Within r2SCAN+rVV10, isolated Ca atom on substrate-free 1T-HfS₂ single layer with a cross-layer S vacancy pair on nearest-neighbour top and bottom sites (in its adsorbed configuration) (remark: the spin state depends on the k-mesh) is found to have a Hirshfeld moment on Ca of 0.06 μB and a net spin moment of 2 μB.